crystal & case & functional & remark & relative weight of the specified vibration in the band [%] \\
\hline
amorphous SiO$_2$ with 4.1 OH/nm² & band of the antisymmetric deformation of SiH3 bonded to O (2 modes per cell) at the reacting site after the step O-H* + SiH3(NiPr2) → O-SiH3* + HNiPr2, 1.5 nm² per periodic cell & r²SCAN+rVV10 & one small patch, and a learned potential made the glass; the product may have lower forms & 73 \\